DFT results

Task: estimate the PBEsol result for cubic ordered Cd₀.₅Zn₀.₅In₂O₄ in No. 216 (-0.75% uniaxial strain along [001]).
Answer: atomic volume 13.5 Å³ per atom

Q: What does r2SCAN+rVV10 give for rhombohedral GePb₂C₂ in No. 160?
A: The atomic volume is 18.8 Å³ per atom.

Task: estimate the PBE+D3(BJ) result for CdI2-type hafnium diselenide (-1% biaxial strain in the (0001) plane).
Answer: atomic volume 23.8 Å³ per atom

Q: What does LDA give for orthorhombic Co₃Ru₅MoNb₃ in No. 25 (-1% uniaxial strain along [001])?
A: The atomic volume is 13.4 Å³ per atom.

Task: estimate the PBEsol result for Sr4Hf3O10 in I4/mmm.
Answer: atomic volume 14.3 Å³ per atom

Task: estimate the PET-OMAD-S (machine-learned potential) result for orthorhombic ordered In₀.₇₅Ga₀.₂₅P₀.₂₅As₀.₇₅ in No. 25 (-1% biaxial strain in the (001) plane).
Answer: atomic volume 25.9 Å³ per atom

Q: What does rev-vdW-DF2 give for hexagonal CrWSe₄ in No. 187?
A: The atomic volume is 19.7 Å³ per atom.

Task: estimate the PET-OMat-S (machine-learned potential) result for hexagonal Ru₂Sc in No. 194 (+0.75% biaxial strain in the (10-10) plane).
Answer: atomic volume 16.5 Å³ per atom